| formula | space group | case | functional | remark | result |
|---|---|---|---|---|---|
| monoclinic HfO2 | P21/c | interstitial Ni, charge +1, spin 1/2, about Ci symmetry, nucleus: O with 1 Ni at 1.98 Å and 3 Hf at 2.09 to 2.17 Å, 1.98 Å from the atom with the most spin, mean of 2 alike | r2SCAN on HSE06 geometries | - | e²qQ/h for ¹⁷O -2.10 MHz; net spin within the atom's Voronoi cell 0.040 electrons |
| the second transition state in the aqueous cleavage of the Si-O bond of Si(CH3)3-OSiH3 (a cluster model of a low-k organosilicate) by H2O2 (keeping its O-O bond) | - | 3 further explicit waters, etchant at 1 mol/L, associative path; at this point: Si-O breaks and 2 H transfers | B3LYP-D4/C-PCM | - | Si–O distance to the leaving group 1.914 Å; magnitude of the imaginary vibrational frequency 490 1/cm |
| amorphous indium gallium zinc oxide with an atomic ratio of In:Ga:Zn = 3:1:1 | - | 12 O atoms (those within 4 Å of the defect) at an O vacancy (charge 0; the missing O was bonded to 2 In and 1 Ga; nearest metals Ga at 1.6 Å, In at 1.9 Å, In at 2.6 Å, In at 3.5 Å and In at 3.7 Å) | r2SCAN meta-GGA | not checked against measurements; a learned potential made the glass; it may ionize in a larger cell | mean initial-state ΔEB(O 1s) relative to the same atoms with no defect -0.02 eV |
| SrTiO3(001) (tetragonal phase, SrO termination, no adsorbates) | - | etch step *Sr + *OH + HCl(g) → *Sr-Cl + H2O(g) (HCl turning OH into H2O, with its Cl going to Sr; once the site has reacted with 1 HCl), 1.21 nm² surface cell | RPBE//r2SCAN+rVV10 | not checked against measurements | E_ads before reaction (negative = bound) -0.50 eV; energy of the separated products relative to the separated reactants -1.11 eV; E(adsorbed products) − E(separated reactants) -1.71 eV; reaction energy of the product desorption step 0.59 eV |
| NiSi | Pnma | P hopping between interstitial positions, in its stable configuration P displaces Ni and occupies its site, along [010], where diffusion is fastest | r2SCAN + harmonic transition-state theory | not checked against measurements; one saddle of the network is mostly a move of host atoms, with an assumed prefactor; most of the impurity would be trapped at vacancies, so a measured diffusivity would be lower; reaching this path from the most stable site may cost more | log₁₀ D (D in m²/s) at 100 °C -28.7; log₁₀ D (D in m²/s) at 400 °C -19.0; log₁₀ D (D in m²/s) at 800 °C -14.4; diffusion Ea (local Arrhenius slope, 400 °C) 1.63 eV; log₁₀[D₀/(m² s⁻¹)] at 400 °C -6.7 |
| oxidative addition reaction Ru(CO)4 + NH3 → RuH(NH2)(CO)4 in the gas phase | - | - | PBE0-D3(BJ)//ωB97X-D3(BJ) | the same calculation in ωB97M-V missed its lab check on activation energies | enthalpy of the singlet transition state relative to the separated reactants at 298 K 82.5 kJ mol⁻¹ |
| Langmuir–Hinshelwood step Al(CH3)2* + MoO2Cl2* → Al(CH3)2Cl* + MoO2Cl* on Mo(111) | - | - | harmonic transition-state theory on rev-vdW-DF2 | this method missed its lab check on barriers | log10(k_rev/s⁻¹) at 300 °C, per site at unit coverages 7.4 |
| gas-phase dissociative electron attachment e⁻ + EtSH → C2H5⁻ + SH | - | parent molecule: ethanethiol | CCSD(T)//ωB97X-D3(BJ) | not checked against measurements | Eth (thermochemical, 0 K) 3.32 eV |
| HfZrO4 | Pc | Si on Hf's site, polar orthorhombic phase, Hf and Zr in alternate (001) planes, charge -1, spin 1/2, about C1 symmetry, nucleus: Si with 3 O at 1.67 to 1.70 Å, part of the defect and with the most spin | DD-PBE0 on HSE06 geometries | the isotropic part lacks core polarization | isotropic ²⁹Si hyperfine parameter A_iso -1690 MHz; silicon-29 dipolar hyperfine coupling constant (A∥ − A_iso)/2 -58.1 MHz |
| 4H-SiC | P63mc | O on C's site next to interstitial F, 4H polytype, charge 0, spin 1/2, on the quasi-cubic site of C, about Cs symmetry, nucleus: F with 2 Si at 1.67 to 1.98 Å, part of the defect, 1.98 Å from the atom with the most spin | PBEsol on HSE06 geometries | in a test radical the isotropic part was over 25% off the all-electron value | Fermi contact hyperfine constant for ¹⁹F 484 MHz; anisotropic ¹⁹F hyperfine constant b (A∥ = a + 2b) 7.14 MHz |
| shorted Ga0.67Sc0.33N thin-film capacitor (wurtzite structure, (0001) orientation) with MoN(0001) electrodes terminated by nitrogen | - | 8 cation planes thick, ordered alloy with zigzag chains of the rarer cation, NiAs-type MoN strained to fit the film, abrupt single-domain model, at the interface that the polarization points toward | r2SCAN+rVV10 | not checked against measurements; an electrode reconstructed | Ga(film)–N(electrode) contacts per unit interface area 3.5 per nm²; d_min(Ga_film–N_electrode) 1.99 Å; mean interfacial bond length between film Ga and electrode N 1.99 Å; Sc(film)–N(electrode) contacts per unit interface area 10.6 per nm²; d_min(Sc_film–N_electrode) 2.33 Å; mean interfacial bond length between film Sc and electrode N 2.35 Å |
| P42/nmc tetragonal HfO2 containing 6.25% titanium on the metal sites | - | epitaxially strained to the (111) plane of the polar phase at -2% biaxial strain, in its own lowest-energy orientation, single Hf30Ti2O64 SQS | r2SCAN meta-GGA | the same calculation in r2SCAN+rVV10 missed its lab check; the tetragonal cell is distorted, and is tetragonal only on average | mean strain-clamped static permittivity, electronic plus ionic 23.9; out-of-plane static permittivity at fixed strain, fourfold axis about 55° from the film normal 18.1; ε_min^S (static, smallest principal value) 16.0; intermediate principal component of the static permittivity tensor (clamped) 21.4; maximum principal static dielectric constant, strain-clamped 34.2 |
| bare Ru(0001) slab | - | surface Ru atom (bonded to H and 9 Ru; level with the adsorbate-free surface's top heavy atom; one of 2 alike) beside reacted RuCp2 (split into C10H9Ru (on Ru) and H (on Ru)), adsorbed at an areal density of 0.99/nm² | r2SCAN ΔSCF on r2SCAN+rVV10 geometries | its lab check passed, but had no case like this; other products may be lower | Ru 3d5/2 core-level binding energy relative to EF (calibrated against one experimental peak) 279.64 eV; XPS chemical shift of Ru 3d5/2 from the substrate component -0.36 eV; Ru 3d5/2 core-level shift excluding final-state screening, relative to the same line of the substrate -0.28 eV; ΔBE_final(Ru 3d5/2) vs. substrate peak -0.08 eV |
| densified amorphous SiO2 | - | one HF molecule, at one cell's bottleneck, in a ring of 10 Si and 10 O atoms, centred 1.9 Å from the nearest atom of the undisturbed glass, closest contact H to O 1.55 Å | PBE0-D3(BJ) on r2SCAN+rVV10 geometries | not checked against measurements; the glass is a bond-switching model; a lower path may be missing | overall permeation barrier along the optimal minimum-energy path (MEP) through the glass, referenced to the isolated gas species 0.69 eV; diffusion barrier (highest point on the lowest-barrier path through the glass, relative to the lowest-energy site) 0.99 eV |
| bare TiN(100) | - | reaction RuCp2 → C10H9Ru* + H* (by C-H scission, on the surface's metal atoms; RuCp2 = bis(cyclopentadienyl)ruthenium) at a full inhibitor layer of bis(dimethylamino)dimethylsilane (bound by SiMe2(NMe2)2 → SiC4H12N* + C2H6N*; 1.1 per nm²), 1.78 nm² cell | r2SCAN+rVV10 | not checked against measurements | ΔE‡ relative to the separated reactants 1.18 eV; TS energy on the inhibited surface relative to that on the uninhibited surface, each at its best site 0.44 eV; reaction energy with the products still adsorbed, referenced to the separated reactants 0.15 eV |
| bis(bis(trimethylsilyl)amido)tin adsorbed on bare Cu(111) | - | coverage 0.67 × 10¹⁴ cm⁻², molecular state | rev-vdW-DF2 | - | minimum Sn-Cu distance between adsorbate Sn and surface Cu 2.64 Å |
| a-TiO2 (4.1 OH/nm²) | - | reaction [C5H6N]* + Ru(tmm)(CO)3 → [C5H6N]Ru(tmm)(CO)2* + CO (Ru(tmm)(CO)3 = tricarbonyl(trimethylenemethane)ruthenium) at a full inhibitor layer of pyridine (bound by pyridine + H* → C5H6N*; 1.4 per nm²), less one molecule per cell,, 1.46 nm² supercell | r2SCAN+rVV10 | an unconfirmed saddle; one patch of a glass that a learned potential made | Bader charge of the reacting N atom at the transition state -1.35 e; Bader charge of the reacting Ru atom at the transition state 0.78 e; Bader charge of the reacting C atom at the transition state 1.18 e |
| monoclinic ZrO2 | - | F-Si pair (F(i)–Si(Zr)), charge -1, atom: Si with 1 F at 1.54 Å, 3 O at 1.60 to 1.63 Å and 1 Zr at 2.83 Å, part of the defect | r2SCAN meta-GGA | - | ground-state q_Bader(Si) 3.21 e |
| an intermediate of the gas-phase protolysis NbCl5 + N2H4 → Nb(NH2NH)Cl4 + HCl | - | singlet, whose only reacting bonds are the old H-N and the new Nb-N | ωB97X-D3(BJ) | - | d(H–Cl) for the bond formed by the reaction 1.95 Å; Mayer bond index of the H-Cl bond that the reaction creates 0.29 |
| gaseous BH2Me⁺ | - | doublet, cation of: methylborane | ωB97X-D3(BJ) | - | highest Hirshfeld spin population of any monatomic H ligand on the central B atom 0.18; Hirshfeld spin population of the methyl group 0.54 |
| fluorinated β-Ga2O3(010) with 11.6 F/nm² | - | reaction Ga(NMe2)3* → Ga vacancy + Ga(NMe2)3(g) at a top Ga atom (originally bonded to 3 F and 2 O), 1.37 nm² surface cell | HSE06-D3(BJ)//r2SCAN+rVV10 | not checked against measurements; a state may be metastable; the surface is metastable, as it has a lower form | desorption energy of the volatile etch product 5.31 eV |
| amorphous-phase InGaZnO4 | - | O atom (bonded to 1 In, 1 Ga and 2 Zn; 3.81 Å from the defect) at interstitial H (charge +1; as a hydroxyl; nearest metals Zn at 2.2 Å, In at 2.6 Å, Ga at 2.7 Å, In at 2.8 Å and Ga at 2.9 Å) | r2SCAN meta-GGA | such values missed their lab check; a learned potential made the glass | NQCC C_Q for ¹⁷O 1.93 MHz; EFG tensor asymmetry 0.85 |
| wurtzite AlN with Sr on 8.33% of the cation sites and Sn on 8.33% of the cation sites | - | stress-free, one quasi-random Al40Sr4Sn4N48 cell | DFT (PBEsol) | the same calculation in r2SCAN+rVV10 missed its lab check | electronic dielectric constant in the basal plane 5.11; high-frequency relative permittivity ε∞ along c 5.33 |
| Co(0001) (clean surface) | - | reaction Hf(NMe2)4 → C8H23HfN4* + H* (by C-H scission; Hf(NMe2)4 = tetrakis(dimethylamido)hafnium) at a full inhibitor layer of acetylacetone (enol) (bound by Hacac → C5H7O2* + ½ H2; 2.7 per nm²), 1.47 nm² periodic slab, gas held at 10 Pa | transition-state theory on r2SCAN+rVV10 | not checked against measurements; a product has no bond to the surface, and might desorb; assumes that the H is carried off; from a constrained structure, not a true saddle; the inhibitors move aside, over an unknown barrier; with estimated vibrations | log10(r_net / s⁻¹) per site at 150 °C, competing reactions neglected -20.2; log10(r_net / s⁻¹) per site at 250 °C, competing reactions neglected -17.4; log10(r_net / s⁻¹) per site at 350 °C, competing reactions neglected -15.4 |
| bare W(110) slab | - | C atom (bonded to H, 2 C and Hf; one of 5 alike) of intact adsorbed HfCp(NMe2)3, adsorbed at an areal density of 0.88/nm² | r2SCAN ΔSCF on r2SCAN+rVV10 geometries | not checked against measurements; the hole is probably overscreened in this small cell; a charge-transfer final state, so the main line may lie higher | core-level C 1s binding-energy shift (relative to C bonded to H, 2 C and Hf in gaseous HfCp(NMe2)3, after adding the adsorbate-free surface's work function) 0.18 eV; final-state (screening) part of the C 1s shift (relative to C bonded to H, 2 C and Hf in gaseous HfCp(NMe2)3, after adding the adsorbate-free surface's work function) -1.71 eV |
| short-circuited Ru(0001)/Hf0.5Zr0.5O2(111)/Ru(0001) capacitor with a polar Pca2_1 film | - | cation-ordered monodomain film of 6 cation layers, hcp Ru strained to the film lattice, sharp interfaces, P relative to cubic fluorite, top interface with 1/2 excess H per terminal cation, P toward the bottom electrode | LDA on r2SCAN+rVV10 geometries | not checked against measurements | out-of-plane electric field Ez inside the film (negative if antiparallel to P) 1.0 MV/cm |
| 2H-WSe2 | P63/mmc | W-site Be (Be(W)) | DD-RSH-CAM | a charge may not be stable; a lower state may be missing; a further charge may be stable | lower end of the stable charge-state range -2 e |
| PCl3 on p(2×2)-O/Ir(111), 0.25 ML O in fcc hollows | - | coverage 0.98 × 10¹⁴ cm⁻², molecular state | r2SCAN+rVV10 | not checked against measurements; at best metastable, as a reacted form is lower in r2SCAN+rVV10 | ΔE_ads (negative means binding) -2.33 eV |
| amorphous AlN | - | one Kr atom, at one cell's bottleneck, centred 1.99 Å from the nearest atom of the undisturbed glass, closest contact Kr to Al 2.35 Å | rev-vdW-DF2 on r2SCAN+rVV10 geometries | not checked against measurements; a learned potential made the glass; bonds of the glass change; a lower path may be missing | overall permeation barrier along the optimal minimum-energy path (MEP) through the glass, referenced to the isolated gas species 8.44 eV; diffusion barrier (highest point on the lowest-barrier path through the glass, relative to the lowest-energy site) 4.14 eV |
| gas-phase dissociative ionization e⁻ + BCl2(StBu) → BCl(StBu) + Cl⁺ + 2 e⁻ | - | - | PBE0-D3(BJ)//ωB97X-D3(BJ) | not checked against measurements | Eth (thermochemical, 0 K) 17.83 eV |
| gas-phase dissociation Hdmae → CH2NMe2 + CH2OH | - | parent molecule: 2-dimethylaminoethanol | ωB97M-V//ωB97X-D3(BJ) | not checked against measurements | bond dissociation energy at 0 K 3.34 eV |
| vitreous Si2N2O | - | reaction Si-O + NH3 → Si-NH2 + H-O of one molecule with one Si-O bond, representative site, bond length 1.61 Å, first shell of attacked Si: 3 O + 1 N, first shell of leaving O: 2 Si at 122° to the bond, transition-state value | r2SCAN+rVV10 | a learned potential made the glass; the attacked bond doesn't fully break | imag. freq. (rest of host fixed) 485 1/cm; distance of the departing oxygen atom from the attacked silicon atom 1.75 Å; Si–N distance (attacked atom to the molecule's N) 1.92 Å; distance between the N of the molecule and the transferred H 1.63 Å; distance between the leaving O and the transferred H 1.05 Å |